{"compound": "SnO2 (amorphous)", "system": "reaction Sn-O + NH3 → Sn-NH2 + H-O of one molecule with one Sn-O bond, prior to the molecule's arrival, at one 2.05 Å Sn–O bond chosen for a low transition state, attacked Sn bonded to 5 O, leaving O bonded to 3 Sn at 106° and 126° to it", "method": "r²SCAN+rVV10", "remark": "a learned potential made the glass", "Bader charge of the attacked Sn [e]": 2.50, "Bader charge of the leaving O [e]": -1.26}
{"compound": "the reaction HCOOH* → HCOO* + H* on Rh(211) precovered with 5.6 Cl per nm²", "system": "1.07 nm² cell", "method": "harmonic transition-state theory on r²SCAN+rVV10//rev-vdW-DF2", "remark": "the same calculation in rev-vdW-DF2 missed its lab check on clean surfaces' barriers; the slab's lower magnetic state isn't used", "log10 of the forward rate constant in s⁻¹ (200 °C)": 9.2, "log10 of the forward rate constant in s⁻¹ (300 °C)": 9.8, "log10 of the forward rate constant in s⁻¹ (400 °C)": 10.3, "log10 of the backward rate constant in s⁻¹ (300 °C, per site at unit coverages)": 6.6}
{"compound": "amorphous In-Ga-Zn oxide (In:Ga:Zn = 1:1:2)", "system": "Ga atom (with a share of the trapped electrons; neighbours O at 1.88, 1.91 and 1.92 Å; nearest metal Zn at 2.58 Å; 1.63 Å from the defect) at an O vacancy with one H 2.2 Å away (charge -1; as H on metal; the missing O was bonded to 2 Ga and 1 Zn; the metals nearest to the vacant site are Ga at 1.6 Å, Zn at 1.7 Å, Ga at 2.7 Å, Zn at 3.1 Å and Zn at 3.2 Å)", "method": "r²SCAN ΔSCF", "remark": "not checked against measurements; a learned potential made the glass; metals trap two of the electrons, and in HSE06 such forms are almost never as stable as charge +1; includes a lasting rearrangement of the glass; without the cell's charged background, about 0.2 eV higher per unit of positive charge", "core-level Ga 2p binding-energy shift (relative to its element's mean in the defect-free film) [eV]": -0.55}
{"compound": "Pd2Al3", "space_group": "P-3m1, no. 164", "system": "freestanding (10-10) thin film (t = 0.8 nm), 7 atomic layers, Al-terminated on both sides, T = 300 K, transport along [1-210]", "method": "PBEsol on rescaled r²SCAN geometries", "remark": "not checked against measurements", "ballistic conductance per width [G₀/nm]": 4.56, "ballistic conductance per cross-sectional area [×10¹⁵ S/m²]": 0.441, "ratio to the bulk's ballistic conductance per area": 0.790, "ratio to the bulk's conductivity (at the same constant relaxation time)": 0.588}
{"compound": "amorphous InGaZnO4 with a low mass density of 4.75 g cm⁻³", "system": "O atom (bonded to 1 In and 2 Ga; 3.60 Å from the defect) at two interstitial H from a split H2 (charge 0; as one H on metal and a hydroxyl; the metals nearest to either H are Zn at 1.6 Å, Ga at 2.5 Å, Zn at 2.5 Å, Ga at 3.2 Å and In at 3.7 Å)", "method": "LAK on r²SCAN geometries", "remark": "such values missed their lab check; a learned potential made the glass", "quadrupole coupling C_Q of ¹⁷O [MHz]": 5.19}
{"compound": "reconstructed OH-terminated amorphous Al2O3 after addition of HCl at 0.9 per nm²", "system": "recoil ejection of AlCl from the surface, kick along the outward normal to the group fragment of 1 Al and 1 Cl as a whole, which has 4 Al-O bonds to the surface and whose Al lies 2.50 Å below the highest atom, 1.11 nm² cell at 0 K, one trajectory after a recoil of 20.39 eV", "method": "r²SCAN molecular dynamics", "remark": "a learned potential made the glass", "force pulling the fragment of 1 Al and 1 Cl back (at 6.83 fs) [eV/Å]": 5.15, "force pulling the fragment of 1 Al and 1 Cl back (at 13.87 fs) [eV/Å]": 7.39, "force pulling the fragment of 1 Al and 1 Cl back (at 21.32 fs) [eV/Å]": 7.50, "force pulling the fragment of 1 Al and 1 Cl back (at 30.93 fs) [eV/Å]": 6.24, "force pulling the fragment of 1 Al and 1 Cl back (at 41.42 fs) [eV/Å]": 2.84, "force pulling the fragment of 1 Al and 1 Cl back (at 53.42 fs) [eV/Å]": 1.89}
{"compound": "Si(001)-2×1 with adsorbed H on all spectator sites", "system": "band of the antisymmetric Ge-H stretch of GeH3 bonded to Ge (mixed with the antisymmetric Ge-H stretch of GeH3 bonded to Si; 2 modes per cell) at the reacting site after the step Ge2H6(g) → GeH3* + GeH3* (at the two atoms of one dimer (bare Si and bare Ge)), 2.4 nm² per periodic cell", "method": "rev-vdW-DF2", "remark": "the product may have lower forms", "mean length of the stretching bonds [Å]": 1.541}
{"compound": "V_O + NH complex near the a-HfO2/a-SiO2 interface", "system": "1.2 Å from interface 1 on the amorphous HfO2 side", "method": "DFT (r2SCAN)", "remark": "one site in one model; not checked against measurements", "binding energy (positive if bound) relative to a free NH radical (charge 0 before and after) [eV]": 7.05, "binding energy (positive if bound) relative to a free NH radical (Fermi level at the CBM of amorphous HfO2) [eV]": 7.05}
{"compound": "wurtzite AlN", "system": "gallium-nitrogen pair (Ga(Al)–N(i)), charge +1, spin 1, about Cs symmetry, nucleus: N with 1 N at 1.27 Å, 1 Al at 1.90 Å and 1 Ga at 1.96 Å, part of the defect and with the most spin", "method": "hybrid DFT (HSE06)", "net p spin on the atom (in its PAW sphere) [electrons]": 0.573}
{"compound": "thermal ALD of RhSi on Si-terminated MnP-type RhSi(011) (axes b < a < c) from [RhCl(PF3)2]2, then SiH3Cl", "system": "doses: 10 Pa for 2 s then 100 Pa for 10 s, with 5 s purges", "method": "a mean-field microkinetic model on rev-vdW-DF2 (worse than guessing on published processes)", "remark": "this model missed its lab check; growth from the precursor alone may be false; some by-products' volatility is assumed; saturation is unsure, as dense layers rebuild the surface; self-limited growth, with solid SiP favoured; not yet steady", "net Rh growth per cycle (300 °C) [atoms/nm²]": 2.3, "net Si growth per cycle (300 °C) [atoms/nm²]": 3.0}
{"compound": "fivefold site of ScF3(100)", "system": "reaction Sc* + 3 F* + 3 iPrOH(g) → Sc vacancy + Sc(OiPr)3(g) + 3 HF(g) at a top Sc atom (originally bonded to 5 F), 1.62 nm² slab cell", "method": "r²SCAN+rVV10", "remark": "this method missed its lab check on which materials etch; includes a rearrangement of the surface; the vacancy's form may be peculiar to r2SCAN+rVV10", "overall reaction energy per atom removed [eV]": 7.02}
{"compound": "gas-phase dissociative ionization e⁻ + Co(C2Me2)(CO)2(NO) → Co(C2Me2)(CO)2⁺ + NO + 2 e⁻", "system": "C2Me2: 2-butyne", "method": "ωB97M-V//ωB97X-D3(BJ)", "remark": "not checked against measurements; far from the other functionals; spin-contaminated", "thermochemical threshold energy at 0 K [eV]": 7.34}
{"compound": "monoclinic (P21/c) HfO2 with Lu on 6.25% of the cation sites and compensating vacancies on 1.56% of the O sites", "system": "clamped to the polar phase's (111) plane at +2% biaxial strain, in its own lowest orientation, one quasi-random Hf30Lu2O63 cell", "method": "DFT (r2SCAN)", "remark": "not checked against measurements", "theoretical band gap (counting any defect levels) [eV]": 4.12}
{"compound": "HfO2", "space_group": "Pca21", "system": "F on O's site next to La on Hf's site, charge -1, spin 1/2, on the O site with 3 Hf at a mean 2.10 Å, about C1 symmetry, nucleus: O with 4 Hf at 2.12 to 2.22 Å, 2.12 Å from the atom with the most spin", "method": "r²SCAN on HSE06 geometries", "remark": "this charge is never the stable one; the electron may be partly the host's own; in a test radical the isotropic part was over 25% off the all-electron value", "isotropic ¹⁷O hyperfine coupling a [MHz]": -16.4, "axial ¹⁷O hyperfine coupling b (A∥ = a + 2b) [MHz]": -7.50}
{"compound": "α-cristobalite SiO2(101) with 4.9 single silanols per nm²", "system": "band of the Si-O stretch of OH bonded to Hf and Si (one mode per cell) at the reacting site before the step O-HfCl3* + iPrOH → O-HfCl2(OiPr)* + HCl (earlier: HfCl4 binds at O-H and loses Cl as HCl), 1.6 nm² cell", "method": "r²SCAN+rVV10", "remark": "not checked against measurements; less sure, as it couples to atoms that were held", "infrared intensity (per cell, field normal to the surface) [km/mol]": 40}
{"compound": "perovskite SrHfO3 with 1 La for Sr and 1 K for Sr in 8 formula units", "system": "lowest arrangement found, stress-free, space group Pm", "method": "DFT (PBEsol)", "remark": "not checked against measurements", "lowest zone-center optical phonon (40-atom cell, no LO-TO splitting) [cm-1]": 64, "highest zone-center optical phonon (40-atom cell, no LO-TO splitting) [cm-1]": 811}